Calculated properties

When WGe in P2_13, no. 198 (-4.5% uniaxial strain along [111]) is calculated with HSEsol, the volume is 14.7 Å³/atom.
We ran PET-OMAD-S (machine-learned potential) on HfZnCu2Se4 in I-4, no. 82 and found that its lowest optical phonon at the zone centre (negative if imaginary) is 55.33 cm⁻¹.